{"compound": "O-transfer step from adsorbed RhO(CH2CHCHCH2) to the Rh(211) surface, RhO(CH2CHCHCH2)* → Rh(CH2CHCHCH2)* + O*", "method": "harmonic transition-state theory on r2SCAN+rVV10//rev-vdW-DF2", "remark": "the same calculation in rev-vdW-DF2 missed its lab check on barriers; the slab's lower magnetic state isn't used", "log10 k_f(200 °C) in s⁻¹": 9.4, "log10 k_f(300 °C) in s⁻¹": 10.1, "log10 k_f(400 °C) in s⁻¹": 10.6, "log10 k_b (s⁻¹ per site, unit coverages) at 300 °C": 8.5}
{"compound": "exchange reaction C2H5NO2 + [VO2(OH)2]⁻ ⇌ H2O + [VO2(C2H4NO2)(OH)]⁻ in aq. solution", "system": "ligand, in any protonation state: glycinate", "method": "ωB97M-V/C-PCM//B3LYP-D4 with no outer waters", "remark": "not checked against measurements, and ωB97M-V/SMD's mean absolute error on binding constants is 8.1 log units", "log10(K_eq) at T = 25 °C": 2.7}
{"compound": "amorphous SiO2 with an OH coverage of 4.1 nm⁻²", "system": "etch step (*O)SiF3 + HF(g) + HF(g) → *OH + HF(g) + SiF4(g) (HF breaking the last Si-O back bond, with a second HF as the proton's relay; once the site has reacted with 2 HF), at a site where one Si atom starts bonded to F at 1.56, F at 1.57, F at 1.57, O at 1.60 Å, 1.45 nm² cell", "method": "ωB97M-V//r2SCAN+rVV10", "remark": "r2SCAN+rVV10 missed its lab check on barriers; a better way to the gas may need less; a higher saddle may lie on the way; one patch of a glass that a learned potential made; one site of one small amorphous model; the surface is metastable, as it has a lower form", "overall activation barrier including product desorption (maximum energy increase from any state to a subsequent one) [eV]": 1.03}
{"compound": "6.25 cat% Sr-doped polar orthorhombic ZrO2 (Pca21) with charge-compensating vacancies on 3.12% of the oxygen sites and dopants sequentially filling neighboring cation layers perpendicular to the c axis", "system": "stress-free, Zr30Sr2O62 cell", "method": "HSE06 hybrid DFT", "remark": "not checked against measurements", "tr(ε_∞)/3": 4.56}
{"compound": "the gas-phase dissociative electron attachment e⁻ + AuMe(NH3) → Au(NH3) + CH3⁻", "method": "r2SCAN-D4//ωB97X-D3(BJ)", "remark": "not checked against measurements", "reaction threshold energy from thermochemistry at 0 K [eV]": 3.38}
{"compound": "α-CaF2", "system": "substitutional Sc impurity at the Ca site", "method": "DD-RSH-CAM", "remark": "this method missed its lab check", "most positive thermodynamically stable charge state [e]": 1, "lowest charge state that is stable [e]": -3}
{"compound": "Nb(CH3O)3 adspecies on the Si termination of NbSi2(10-12)", "method": "optB88-vdW//rev-vdW-DF2", "remark": "the same calculation in rev-vdW-DF2 missed its lab check", "energy of formation from Nb(s), CH4(g), H2O(g) and H2(g) [eV]": -0.63}
{"compound": "ZnInGaO4", "space_group": "R3m", "system": "substitutional Ta impurity at the In site, ordered model, charge +2, no free-carrier scattering, 1e20 defects/cm³, averaged over directions", "method": "HSE06 (partly with r2SCAN force constants) + T-matrix and Boltzmann transport", "remark": "the same calculation in r2SCAN missed its lab check on dopants that give free carriers; the defect's scattering is probably a little low; the real, disordered material conducts heat much less well; probably a little high, from the phonon mesh", "loss of lattice thermal conductivity (LTC) at room temperature [%]": 20, "1/κ_defective − 1/κ_pristine at room temperature [m K/kW]": 10}
{"compound": "polar dissociation of an isolated SbHF molecule to SbH⁺ and F⁻ by electron impact", "method": "CCSD(T)//ωB97X-D3(BJ)", "remark": "not checked against measurements", "reaction threshold energy from thermochemistry at 0 K [eV]": 9.47}
{"compound": "a-InZnO (In:Zn = 5:1)", "system": "O atom (bonded to 1 In and 2 Zn; 3.18 Å from the defect) at an O vacancy (charge 0; the missing O was bonded to 1 In and 2 Zn; nearest metals In at 1.7 Å, Zn at 1.7 Å, Zn at 2.6 Å, In at 3.5 Å and In at 3.6 Å)", "method": "LAK on r2SCAN geometries", "remark": "such values missed their lab check; a learned potential made the glass", "¹⁷O NMR quadrupolar coupling parameter C_Q [MHz]": 3.97}
{"compound": "amorphous In-Ga-Zn oxide (In:Ga:Zn = 1:4:1)", "system": "In atom (with a share of the trapped electrons; neighbours O at 2.03, 2.21, 2.52 and 2.55 Å; nearest metal Ga at 2.59 Å; 2.82 Å from the defect) at an O vacancy holding one H (charge -1; as H on metal; the missing O was bonded to 3 Ga; nearest metals Ga at 1.8 Å, Ga at 2.0 Å, Ga at 2.3 Å, In at 2.8 Å and Ga at 2.9 Å)", "method": "r2SCAN ΔSCF", "remark": "not checked against measurements; a learned potential made the glass; metals trap two of the electrons, and in HSE06 such forms are almost never as stable as charge +1; includes a lasting rearrangement of the glass; without the cell's charged background, about 0.2 eV higher per unit of positive charge", "XPS chemical shift ΔE_b of the In 3d level relative to its mean in the defect-free film [eV]": 0.08}
{"compound": "gas-phase reaction ZrF4(NHMe2) → ZrF4 + HNMe2", "method": "a collision-limit estimate on ωB97M(2)//PBE0-D3(BJ)", "remark": "not checked against measurements", "log10 of the upper limit to the high-pressure-limit rate constant (s⁻¹) at 200 °C": 5.7, "log10 of the upper limit to the high-pressure-limit rate constant (s⁻¹) at 300 °C": 7.8, "log10 of the upper limit to the high-pressure-limit rate constant (s⁻¹) at 400 °C": 9.3}
{"compound": "SiO2-covered Si3N4", "system": "Si atom (bonded to 4 N at 1.66 to 1.74 Å; 3.1 Å from the defect's centre; 6.8 Å into the amorphous Si3N4 from the interface) at an N vacancy (charge -3; 4.6 Å into the amorphous Si3N4 from the interface) in a stack", "method": "HSE06 hybrid DFT", "remark": "one small model of the interface; atoms move off their sites", "silicon partial atomic charge (IAO scheme, ground state) [e]": 1.49}
{"compound": "alpha-Ga2O3", "space_group": "R-3c", "system": "As on O's site", "method": "r2SCAN with HSE06 band edges", "remark": "an unsure finite-size correction; the host's gap may be too narrow; this method missed its lab check", "transition level ε(5+/4+) measured from the VBM [eV]": 2.36, "transition level ε(5+/4+) measured down from the CBM [eV]": 2.28, "transition level ε(4+/3+) measured from the VBM [eV]": 2.67, "transition level ε(4+/3+) measured down from the CBM [eV]": 1.97, "transition level ε(3+/+) measured from the VBM [eV]": 2.81, "transition level ε(3+/+) measured down from the CBM [eV]": 1.83}
{"compound": "wurtzite Zn0.67Mg0.33O with La on 8.33% of the cation sites and compensating vacancies on 4.17% of the cation sites", "system": "stress-free, one quasi-random Zn26Mg16La4O48 cell", "method": "r2SCAN+rVV10", "remark": "not checked against measurements", "a-axis lattice parameter [Å]": 3.274, "cell length c [Å]": 5.216}
{"compound": "x = 1.75 composition of a-SiOₓ modeled by Si40O70", "system": "reaction Si-Si + H2O → Si-OH + H-Si of one molecule with one Si-Si bond, at one 2.29 Å bond picked for a low transition state and as typical, with the attacked Si bonded to 3 O and 1 Si, and the leaving Si to 3 O and 1 Si at angles of 100°, 109° and 120° to the bond", "method": "r2SCAN+rVV10", "remark": "barely checked against measurements; the glass is a bond-switching model; other bonds change too; probably about 0.2 eV too low, to judge by coupled cluster on molecules", "TS energy (relative to the isolated molecule and bare glass) [eV]": 1.65, "transition-state energy above the molecule's lowest state beside the bond [eV]": 1.47}
{"compound": "heavily H-doped In2O3 (Ia-3) with 2.08% substitution on the O sublattice (9.5×10²⁰ cm⁻³)", "system": "periodic array of neutral dopants, at the undoped r2SCAN lattice, no spin-orbit coupling", "method": "TASK on r2SCAN geometries", "remark": "not checked against measurements", "number of conduction-band electrons per donor": 1}
{"compound": "coherently strained Al0.25Ga0.75As on GaAs(001)", "system": "model's 48 As atoms bonded to four Ga in the GaAs in a stack", "method": "PBEsol on HSE06 geometries", "remark": "atoms' shifts narrowly missed their lab check; one small model of the interface; the alloy is an ordered stand-in", "mean initial-state As 3d binding energy shift relative to the average in the GaAs interior [eV]": 0.00, "lowest initial-state As 3d BE shift with respect to the average line position in the GaAs interior [eV]": 0.00, "highest initial-state contribution to the As 3d XPS shift from the mean line inside the GaAs [eV]": 0.00}
{"compound": "H-terminated Si(110) (apart from the reaction site)", "system": "band of the bend of GeH bonded to three Si (2 modes per cell) at the reacting site before the step Cl* + H* → HCl(g) (at two bonded surface atoms (Si-Cl and Ge-H)), 1.3 nm² cell", "method": "r2SCAN+rVV10", "intensity-weighted band centre (harmonic) [1/cm]": 583, "ω_harm (D in place of H) [1/cm]": 423}
{"compound": "amorphous TiO2 with 4.1 OH/nm²", "system": "bis(ethylcyclopentadienyl)ruthenium adsorbed on a full inhibitor layer of acetylacetone (enol) (bound by Hacac + OH* → C5H7O2* + H2O; 2.0 per nm²), 1.46 nm² cell, gas at 10 Pa", "method": "transition-state theory on optB88-vdW//r2SCAN+rVV10", "remark": "not checked against measurements; one patch of a glass that a learned potential made; with estimated vibrations", "log₁₀ of the equilibrium fractional surface coverage of the undissociated molecule at 250 °C, reactions excluded": -1.5}
{"compound": "•Si≡N3 defect near the interface of Si3N4 on polar-face Al0.25Ga0.75N", "system": "1.0 Å into the amorphous Si3N4 from interface 2, the N face, (000-1), of Al0.25Ga0.75N against Si3N4, total charge 0, reaction: Si• + HF → Si-F + H", "method": "HISS", "remark": "one path at one site in one model; the released atom ends up bonded, not free; the start is hardly a minimum; not checked against measurements", "forward reaction barrier [eV]": 0.02}
{"compound": "the reaction SiCl3I* → SiCl3* + I* on Si-terminated HfSi(210) (axes b < c < a)", "method": "r2SCAN+rVV10//rev-vdW-DF2", "remark": "not checked against measurements; an adsorbate has partly split", "energy of reaction with all species adsorbed separately [eV]": -0.97}
{"compound": "N–Br pair (neutral atoms, isolated)", "system": "lowest electronic state found, head-on collision, by centre-of-mass energy", "method": "scalar-relativistic CCSD(T)", "remark": "not checked against measurements", "closest-approach distance at 1 eV [Å]": 1.408, "closest-approach distance at 3 eV [Å]": 1.341, "closest-approach distance at 10 eV [Å]": 1.209, "closest-approach distance at 30 eV [Å]": 1.042, "closest-approach distance at 100 eV [Å]": 0.825, "closest-approach distance at 300 eV [Å]": 0.604}
{"compound": "gas-phase reaction e + CrO2I2 → CrOI2 + O⁺ + 2e", "method": "CCSD(T)//ωB97X-D3(BJ)", "remark": "not checked against measurements; some of this molecule's thresholds have a large triples correction; spin-contaminated", "reaction threshold energy from thermochemistry at 0 K [eV]": 18.19}